Computed values

Si2N2O (space group No. 36), biaxially strained by -1.2% in the (010) plane / PBE / energy difference ΔE with respect to the unstrained lattice 3.844 meV/atom / average in-plane normal stress (+ tensile, − compressive) -3.828 GPa
PtCoSi2 (space group P21/m), on the lattice of PtPdSi2 / PBE / avg. NN distance rNN 2.387 angstrom / ⟨dNN⟩ (Co site, 10-fold coordination) 2.646 angstrom
SnTaS4 (space group P3m1) / SevenNet-l3i5 (machine-learned potential) (remark: doubtful: it includes the strain energy of another functional's geometry) / formation energy per atom -0.65 eV per atom
ordered In0.25Sc0.5Al0.25N (space group No. 10) / r2SCAN / theoretical bandgap energy 1.80 eV
CoSbS (space group No. 198), biaxially strained by -2.4% in the (001) plane / r2SCAN (remark: without LO-TO splitting) / highest phonon wavenumber at q = 0 (without LO–TO splitting) 374 cm^-1
Mg3CTe (space group Pm-3m), +1.6% biaxial strain in the (001) plane / GW (G0W0@PBE) / theoretical min. direct gap 1.076 eV
titanium selenide TiSe2 (space group No. 137), at 4 GPa / GFN1-xTB (tight binding) (remark: doubtful) / N(EF) 2.910 states/eV per atom
K2BiSbTe4 (space group C2/m) / PBEsol / atomic volume 35.3 Å³/atom
KRbH2 (space group P4/mmm) / r2SCAN / Debye temperature from elastic wave velocities 255.2 K
ordered Si0.5Ge0.5 (space group No. 44) / PBEsol / a-axis length 3.923 angstrom / lattice parameter b 3.926 angstrom / cell parameter along the c axis 16.58 angstrom / density ρ 3.930 g/cm3 / avg. NN distance rNN 2.387 angstrom
Hf3ZrS8 (space group C2/m), +1% uniaxial strain along [001] / rev-vdW-DF2 / hole effective mass (harmonic mean over directions) 0.651 m₀ / energy difference ΔE with respect to the unstrained lattice 0.958 meV/atom / uniaxial stress (tension positive) 1.415 GPa
alpha-Ti (space group P63/mmc) / PBEsol / minimum optical phonon frequency ω_min at the Γ point (imaginary modes negative) 128.1 cm^-1